Relaxed structures from a DFT study of Mg on S's site in free-standing monolayer 2H-WS2

They can include metastable forms and reference structures, such as a clean host or a free molecule. Learned potentials proposed many of the starting structures, and made any amorphous part.

A slab (MgS71W36, net moment 2 μB), relaxed in rev-vdW-DF2:
108
Lattice="19.0394 0 0 -9.5197 16.4886 0 0 0 19" pbc="T T F"
S 0 1.832 7.659
S 3.2 1.827 7.682
S 6.352 1.836 7.744
S 12.688 1.836 7.744
S 15.841 1.828 7.683
S -1.596 4.605 7.683
S 1.596 4.605 7.683
S 4.766 4.584 7.742
S 14.274 4.583 7.743
S -3.18 7.331 7.744
S 0 7.34 7.732
S 3.179 7.331 7.744
S -1.589 10.08 7.748
S 1.589 10.08 7.748
S -6.347 12.818 7.745
S -3.172 12.821 7.748
S 3.172 12.821 7.748
S 6.347 12.818 7.744
S 9.52 12.818 7.743
S -7.916 15.552 7.683
S -4.75 15.567 7.732
S -1.583 15.573 7.748
S 1.583 15.573 7.748
S 4.75 15.567 7.733
S 7.916 15.552 7.683
S 9.52 1.835 7.756
S 7.935 4.582 7.758
S 11.104 4.582 7.758
S 6.349 7.329 7.758
S 9.52 7.328 7.763
S 12.691 7.329 7.758
S -4.763 10.075 7.757
S 4.762 10.075 7.756
S 7.934 10.074 7.758
S 11.106 10.074 7.759
S 0 12.824 7.75
W -1.588 2.75 9.212
W 1.59 2.749 9.211
W 9.519 16.486 9.212
W 3.159 0.009 9.277
W 6.345 0.002 9.316
W 9.52 0 9.327
W 12.695 0.002 9.316
W 15.881 0.008 9.277
W 4.75 2.745 9.306
W 7.93 2.748 9.33
W 11.11 2.748 9.33
W 14.29 2.745 9.306
W -3.165 5.489 9.306
W -0.001 5.48 9.277
W 3.165 5.489 9.305
W 6.345 5.495 9.329
W 9.52 5.495 9.336
W 12.695 5.495 9.33
W -4.758 8.242 9.331
W -1.587 8.242 9.316
W 1.587 8.242 9.316
W 4.758 8.241 9.33
W 7.932 8.245 9.337
W 11.107 8.245 9.337
W -6.348 10.996 9.331
W -3.173 10.992 9.327
W 0 10.991 9.324
W 3.173 10.992 9.327
W 6.348 10.995 9.33
W 9.52 10.995 9.33
W -4.762 13.741 9.317
W -1.588 13.741 9.324
W 1.588 13.741 9.324
W 4.762 13.741 9.316
W -7.935 13.751 9.306
W 7.935 13.751 9.306
S 3.111 1.827 10.856
S 6.328 1.831 10.893
S 9.52 1.83 10.904
S 12.711 1.83 10.894
S 15.93 1.827 10.856
S -1.55 4.529 10.857
S 1.55 4.528 10.855
S 4.745 4.572 10.888
S 7.928 4.577 10.908
S 11.111 4.577 10.908
S 14.294 4.572 10.888
S -3.163 7.313 10.894
S 0 7.304 10.874
S 3.163 7.313 10.893
S 6.342 7.325 10.908
S 9.52 7.328 10.912
S 12.698 7.325 10.908
S -4.758 10.077 10.904
S -1.585 10.07 10.898
S 1.585 10.07 10.898
S 4.758 10.077 10.904
S 7.933 10.082 10.908
S 11.106 10.082 10.908
S -6.354 12.841 10.894
S -3.178 12.829 10.898
S 0 12.824 10.899
S 3.178 12.829 10.898
S 6.354 12.841 10.894
S 9.52 12.841 10.888
S -7.96 15.631 10.856
S -4.781 15.585 10.874
S -1.593 15.574 10.898
S 1.593 15.574 10.898
S 4.781 15.585 10.874
S 7.959 15.629 10.856
Mg 0.003 1.834 11.341

A slab (MgS71W36, charge -1, net moment 1 μB), relaxed in rev-vdW-DF2:
108
Lattice="19.0394 0 0 -9.5197 16.4886 0 0 0 19" pbc="T T F"
S 0.007 1.836 7.716
S 3.223 1.82 7.707
S 15.828 1.815 7.71
S -1.582 4.585 7.733
S 1.601 4.631 7.706
S 7.897 15.546 7.708
S -7.926 15.574 7.733
S 4.732 15.557 7.749
S 6.364 1.833 7.764
S 9.523 1.832 7.78
S 12.684 1.832 7.77
S 4.779 4.591 7.757
S 7.946 4.584 7.781
S 11.113 4.582 7.787
S 14.284 4.58 7.778
S -3.174 7.322 7.782
S -0.002 7.338 7.762
S 3.183 7.344 7.764
S 6.356 7.337 7.78
S 9.528 7.333 7.792
S 12.698 7.329 7.794
S -4.762 10.075 7.794
S -1.593 10.077 7.782
S 1.583 10.08 7.773
S 4.762 10.079 7.779
S 7.938 10.08 7.786
S 11.11 10.079 7.794
S -6.352 12.827 7.782
S -3.177 12.82 7.782
S -0.008 12.821 7.778
S 3.161 12.816 7.77
S 6.341 12.816 7.769
S 9.522 12.827 7.777
S -4.754 15.568 7.764
S -1.586 15.568 7.774
S 1.574 15.567 7.771
W 1.635 2.78 9.23
W 3.171 0.024 9.311
W 6.348 0.001 9.342
W 18.979 -0.001 9.259
W 4.767 2.749 9.32
W 14.285 2.733 9.336
W 17.426 2.697 9.26
W -3.155 5.48 9.342
W 0.021 5.484 9.31
W 3.178 5.504 9.32
W 6.354 5.5 9.347
W 1.588 8.246 9.341
W 1.58 13.737 9.349
W 4.749 13.735 9.338
W -7.939 13.763 9.341
W 7.923 13.751 9.334
W 3.164 16.482 9.339
W 6.334 16.48 9.302
W 7.937 2.748 9.353
W 11.11 2.745 9.356
W 9.527 5.497 9.362
W 12.702 5.491 9.362
W -4.752 8.24 9.367
W -1.584 8.24 9.351
W 4.762 8.248 9.352
W 7.937 8.249 9.362
W 11.112 8.247 9.369
W -6.347 11.001 9.367
W -3.173 10.993 9.362
W -0.003 10.99 9.354
W 3.169 10.991 9.351
W 6.345 10.996 9.355
W 9.52 11.001 9.361
W -4.763 13.745 9.351
W -1.59 13.74 9.354
W -0.003 16.486 9.352
S 3.132 1.848 10.884
S 6.335 1.834 10.916
S 9.52 1.828 10.928
S 12.705 1.822 10.92
S 15.906 1.799 10.897
S -1.537 4.501 10.884
S 1.58 4.54 10.884
S 4.755 4.578 10.901
S 7.932 4.579 10.929
S 11.114 4.574 10.935
S 14.301 4.562 10.919
S -3.156 7.306 10.929
S 0.007 7.304 10.905
S 3.169 7.319 10.915
S 6.345 7.328 10.929
S 9.522 7.33 10.939
S 12.702 7.323 10.94
S -4.758 10.078 10.939
S -1.584 10.07 10.932
S 1.585 10.07 10.925
S 4.757 10.079 10.928
S 7.932 10.086 10.935
S 11.106 10.086 10.94
S -3.178 12.83 10.932
S -0.003 12.823 10.927
S 3.17 12.825 10.923
S 6.343 12.839 10.919
S -6.358 12.851 10.929
S 9.514 12.851 10.918
S -4.779 15.591 10.905
S -1.594 15.575 10.926
S 1.585 15.569 10.923
S 4.761 15.573 10.899
S 7.924 15.62 10.897
S -7.979 15.653 10.884
Mg 0.086 1.876 11.294

A slab (MgS71W36, charge -2), relaxed in rev-vdW-DF2:
108
Lattice="19.0394 0 0 -9.5197 16.4886 0 0 0 19" pbc="T T F"
S 3.212 1.811 7.745
S 15.83 1.811 7.746
S -1.588 4.624 7.745
S 1.587 4.622 7.746
S 7.896 15.55 7.745
S -7.896 15.551 7.746
S 0 1.832 7.774
S 6.356 1.83 7.797
S 9.52 1.832 7.809
S 12.684 1.83 7.796
S 4.763 4.582 7.796
S 7.935 4.579 7.812
S 11.105 4.58 7.812
S 14.276 4.582 7.796
S -3.177 7.338 7.797
S 0 7.349 7.782
S 3.176 7.337 7.796
S 6.347 7.33 7.812
S 9.52 7.328 7.818
S 12.693 7.33 7.813
S -4.76 10.077 7.809
S -1.587 10.085 7.8
S 1.587 10.085 7.8
S 4.759 10.076 7.809
S 7.932 10.076 7.813
S 11.108 10.076 7.813
S -6.34 12.818 7.797
S -3.166 12.82 7.8
S 0 12.824 7.802
S 3.166 12.82 7.8
S 6.34 12.817 7.797
S 9.52 12.82 7.796
S -4.742 15.562 7.782
S -1.579 15.569 7.8
S 1.579 15.569 7.8
S 4.742 15.562 7.781
W 1.625 2.768 9.282
W 17.416 2.772 9.281
W -0.001 5.503 9.336
W 9.518 16.445 9.281
W -6.34 16.486 9.336
W 6.34 16.484 9.336
W 4.757 2.736 9.356
W 7.932 2.744 9.383
W 11.108 2.743 9.383
W 14.283 2.736 9.356
W -3.162 5.5 9.356
W 3.162 5.499 9.356
W 6.342 5.494 9.38
W 9.52 5.494 9.389
W 12.697 5.494 9.38
W -4.756 8.246 9.384
W 4.755 8.246 9.383
W 7.931 8.246 9.389
W 11.108 8.246 9.389
W -1.584 8.253 9.369
W 1.584 8.253 9.369
W -6.343 10.996 9.384
W -3.17 10.994 9.381
W 0 10.995 9.377
W 3.17 10.994 9.38
W 6.343 10.995 9.383
W 9.52 10.997 9.38
W -7.925 13.749 9.356
W -4.752 13.738 9.369
W -1.584 13.739 9.377
W 1.584 13.739 9.377
W 4.751 13.738 9.369
W 7.924 13.749 9.356
W -3.167 16.483 9.369
W 0 16.485 9.38
W 3.167 16.483 9.369
S 3.122 1.826 10.918
S 6.332 1.825 10.946
S 12.708 1.825 10.946
S 15.919 1.826 10.917
S -1.556 4.539 10.918
S 1.556 4.538 10.917
S 4.741 4.569 10.933
S 14.299 4.569 10.933
S -3.16 7.319 10.946
S 0 7.317 10.93
S 3.16 7.319 10.946
S -6.348 12.841 10.947
S 6.347 12.841 10.946
S 9.52 12.847 10.934
S -7.954 15.621 10.917
S -4.769 15.578 10.93
S 4.769 15.578 10.93
S 7.953 15.62 10.918
S 9.52 1.827 10.957
S 7.927 4.576 10.958
S 11.113 4.576 10.958
S 6.339 7.325 10.958
S 9.52 7.328 10.963
S 12.7 7.325 10.958
S -4.756 10.079 10.958
S -1.584 10.075 10.953
S 1.584 10.075 10.953
S 4.755 10.078 10.957
S 7.933 10.084 10.958
S 11.107 10.084 10.958
S -3.173 12.827 10.953
S 0 12.824 10.953
S 3.173 12.827 10.953
S -1.589 15.571 10.953
S 1.589 15.571 10.953
Mg 0 1.832 11.255
